We ran r2SCAN on a Ga atom (bonded to 4 O; 3.01 Å from the defect) at an O vacancy holding one H (charge +1; as H on metal; the missing O was bonded to 2 Ga and 1 Zn; nearest metals Ga at 1.7 Å, Zn at 2.2 Å, Ga at 2.9 Å, Ga at 3.0 Å and Zn at 3.3 Å) in amorphous In-Ga-Zn oxide (In:Ga:Zn = 1:2:1) (remark: not checked against measurements; a learned potential made the glass; includes a lasting rearrangement of the glass; without the cell's charged background, about 0.2 eV higher per unit of positive charge; with the core hole its sign may differ) and found that its ΔE<sub>B</sub>(Ga 1s, initial state) with respect to the pristine-film Ga average is -0.23 eV and its initial-state Ga 1s core-level binding energy shift relative to the same atom in the defect-free structure is -0.06 eV.

We ran r2SCAN on a Ga atom (bonded to 4 O; 3.27 Å from the defect) at an O vacancy holding one H (charge +1; as H on metal; the missing O was bonded to 2 In, 1 Ga and 1 Zn; nearest metals Ga at 1.8 Å, Zn at 2.1 Å, In at 2.2 Å, In at 2.5 Å and In at 3.4 Å) in amorphous In-Ga-Zn oxide (In:Ga:Zn = 3:2:1) (remark: not checked against measurements; a learned potential made the glass; without the cell's charged background, about 0.2 eV higher per unit of positive charge; with the core hole its sign may differ) and found that its ΔE<sub>B</sub>(Ga 1s, initial state) with respect to the pristine-film Ga average is -0.19 eV and its initial-state Ga 1s core-level binding energy shift relative to the same atom in the defect-free structure is -0.14 eV.

We ran r2SCAN on a Ga atom (bonded to 4 O; 3.63 Å from the defect) at an O vacancy (charge 0; the missing O was bonded to 1 In and 2 Ga; nearest metals In at 1.7 Å, Ga at 1.8 Å, Ga at 2.8 Å, Ga at 3.1 Å and In at 3.3 Å) in amorphous indium gallium oxide with an atomic In:Ga ratio of 1:2 (remark: not checked against measurements; a learned potential made the glass; includes a lasting rearrangement of the glass; with the core hole its sign may differ) and found that its ΔE<sub>B</sub>(Ga 1s, initial state) with respect to the pristine-film Ga average is 0.14 eV and its initial-state Ga 1s core-level binding energy shift relative to the same atom in the defect-free structure is 0.01 eV.

We ran r2SCAN on a Ga atom (bonded to 4 O; 3.67 Å from the defect) at an O vacancy holding one H (charge -1; as H on metal; the missing O was bonded to 1 In, 2 Ga and 1 Zn; nearest metals Zn at 1.9 Å, Ga at 1.9 Å, In at 2.5 Å, Ga at 2.9 Å and Ga at 3.1 Å) in amorphous InGaZnO4 (remark: not checked against measurements; a learned potential made the glass; it may ionize in a larger cell; metals trap two of the electrons, and in HSE06 such forms are almost never as stable as charge +1; includes a lasting rearrangement of the glass; without the cell's charged background, about 0.2 eV higher per unit of positive charge; with the core hole its sign may differ) and found that its ΔE<sub>B</sub>(Ga 1s, initial state) with respect to the pristine-film Ga average is -0.10 eV and its initial-state Ga 1s core-level binding energy shift relative to the same atom in the defect-free structure is 0.12 eV.

We ran r2SCAN on a Ga atom (bonded to 4 O; 3.98 Å from the defect) (the lower in shift of 2 such) at an O vacancy (charge 0; the missing O was bonded to 1 In and 2 Ga; nearest metals Ga at 1.5 Å, Ga at 1.7 Å, In at 2.3 Å, In at 3.5 Å and In at 3.6 Å) in amorphous In-Ga oxide (In:Ga = 1:1) (remark: not checked against measurements; a learned potential made the glass; with the core hole its sign may differ) and found that its ΔE<sub>B</sub>(Ga 1s, initial state) with respect to the pristine-film Ga average is 0.20 eV and its initial-state Ga 1s core-level binding energy shift relative to the same atom in the defect-free structure is 0.06 eV.

When a Ga atom (bonded to 4 O; 2.50 Å from the defect) at interstitial H (charge -1; as H on metal; nearest metals Zn at 1.6 Å, Zn at 1.7 Å, Ga at 2.5 Å, Zn at 2.9 Å and Zn at 2.9 Å) in amorphous gallium zinc oxide with an atomic Ga:Zn ratio of 1:2 is calculated with r2SCAN (remark: not checked against measurements; a learned potential made the glass; usually not the lowest form at this charge; includes a lasting rearrangement of the glass; without the cell's charged background, about 0.2 eV higher per unit of positive charge; with the core hole its sign may differ), the ΔE<sub>B</sub>(Ga 1s, initial state) with respect to the pristine-film Ga average is 0.04 eV and the initial-state Ga 1s core-level binding energy shift relative to the same atom in the defect-free structure is 0.39 eV.

When a Ga atom (bonded to 4 O; 3.68 Å from the defect) at an O vacancy holding one H (charge +1; as H on metal; the missing O was bonded to 2 Ga and 1 Zn; nearest metals Ga at 1.7 Å, Zn at 3.0 Å, Ga at 3.0 Å, Ga at 3.2 Å and Ga at 3.5 Å) in amorphous gallium zinc oxide with an atomic Ga:Zn ratio of 2:1 is calculated with r2SCAN (remark: not checked against measurements; a learned potential made the glass; includes a lasting rearrangement of the glass; without the cell's charged background, about 0.2 eV higher per unit of positive charge; with the core hole its sign may differ), the ΔE<sub>B</sub>(Ga 1s, initial state) with respect to the pristine-film Ga average is 0.03 eV and the initial-state Ga 1s core-level binding energy shift relative to the same atom in the defect-free structure is -0.16 eV.

When a Ga atom (bonded to 4 O; 3.71 Å from the defect) at an O vacancy holding one H (charge -1; as H on metal; the missing O was bonded to 3 Ga; nearest metals Ga at 1.7 Å, Ga at 1.9 Å, Ga at 2.1 Å, Ga at 3.1 Å and Ga at 3.3 Å) in amorphous Ga2O3 is calculated with r2SCAN (remark: not checked against measurements; a learned potential made the glass; metals trap two of the electrons; includes a lasting rearrangement of the glass; without the cell's charged background, about 0.2 eV higher per unit of positive charge; with the core hole its sign may differ), the ΔE<sub>B</sub>(Ga 1s, initial state) with respect to the pristine-film Ga average is 0.35 eV and the initial-state Ga 1s core-level binding energy shift relative to the same atom in the defect-free structure is 0.13 eV.

When a Ga atom (with a share of the trapped electrons; neighbours O at 1.88, 1.90 and 1.91 Å; nearest metal Ga at 2.44 Å; 2.62 Å from the defect) at an O vacancy holding one H (charge -1; as H on metal; the missing O was bonded to 1 In, 2 Ga and 1 Zn; nearest metals Ga at 1.7 Å, Zn at 2.1 Å, In at 2.3 Å, Ga at 2.6 Å and Ga at 3.4 Å) in amorphous InGaZnO_x (In/Ga/Zn molar ratio 1/4/1) is calculated with r2SCAN (remark: not checked against measurements; a learned potential made the glass; metals trap two of the electrons, and in HSE06 such forms are almost never as stable as charge +1; includes a lasting rearrangement of the glass; without the cell's charged background, about 0.2 eV higher per unit of positive charge; with the core hole its sign may differ), the ΔE<sub>B</sub>(Ga 1s, initial state) with respect to the pristine-film Ga average is 0.13 eV and the initial-state Ga 1s core-level binding energy shift relative to the same atom in the defect-free structure is 0.23 eV.

When a Ga atom (bonded to 4 O; 3.46 Å from the defect) at an O vacancy holding two H (charge +2; as one H on metal and a hydroxyl; the missing O was bonded to 1 In and 2 Ga; nearest metals Ga at 1.8 Å, Ga at 1.9 Å, In at 2.5 Å, Ga at 3.2 Å and Ga at 3.6 Å) in amorphous indium gallium oxide with an atomic In:Ga ratio of 1:5 is calculated with r2SCAN (remark: not checked against measurements; a learned potential made the glass; without the cell's charged background, about 0.2 eV higher per unit of positive charge; with the core hole its sign may differ), the ΔE<sub>B</sub>(Ga 1s, initial state) with respect to the pristine-film Ga average is -0.03 eV and the initial-state Ga 1s core-level binding energy shift relative to the same atom in the defect-free structure is 0.10 eV.

We ran r2SCAN on a Ga atom (bonded to 4 O; to 5 O without the defect; 3.80 Å from the defect) at interstitial H (charge -1; as a hydroxyl; nearest metals In at 2.4 Å, In at 2.5 Å, In at 2.5 Å, In at 2.6 Å and Ga at 3.0 Å) in amorphous indium gallium oxide with an atomic In:Ga ratio of 2:1 (remark: not checked against measurements; a learned potential made the glass; metals trap two of the electrons, and in HSE06 such forms are almost never as stable as charge +1; includes a lasting rearrangement of the glass; without the cell's charged background, about 0.2 eV higher per unit of positive charge; with the core hole its sign may differ) and found that its ΔE<sub>B</sub>(Ga 1s, initial state) with respect to the pristine-film Ga average is 0.27 eV and its initial-state Ga 1s core-level binding energy shift relative to the same atom in the defect-free structure is 0.10 eV.

When a Ga atom (bonded to 5 O; 2.62 Å from the defect) at interstitial H (charge +1; as a hydroxyl; nearest metals Zn at 2.3 Å, Ga at 2.3 Å, Zn at 2.4 Å, Ga at 2.6 Å and Ga at 2.6 Å) in amorphous gallium zinc oxide with an atomic Ga:Zn ratio of 1:1 is calculated with r2SCAN (remark: not checked against measurements; a learned potential made the glass; without the cell's charged background, about 0.2 eV higher per unit of positive charge; with the core hole its sign may differ), the ΔE<sub>B</sub>(Ga 1s, initial state) with respect to the pristine-film Ga average is 0.15 eV and the initial-state Ga 1s core-level binding energy shift relative to the same atom in the defect-free structure is 0.07 eV.